crystal  symmetry  case  method  result
Cs2SnF6  Fm-3m  same cell size and shape as Cs2GeF6  GGA-PBEsol  lowest optical-branch frequency at the BZ center (negative for an imaginary mode) 64.38 cm^-1; average ε∞ 2.218; polarization-averaged long-wavelength refractive index 1.489; Δn (ne − no) 0.000
AgGaSO  C2  -  r²SCAN  a 7.799 Å; b 9.100 Å; c-axis length 5.120 Å; mass density 5.466 g cm⁻³; average nearest-neighbor distance 2.125 Å